Calculated properties

ZrPd14In (space group P4/mmm, tetragonal)
functional: HSE06
density of states within about 0.4 eV of the Fermi level: 0.653 states/eV per atom

Ca4Ag2ZnGa (space group R-3m)
functional: r²SCAN
volume: 24.7 Å³/atom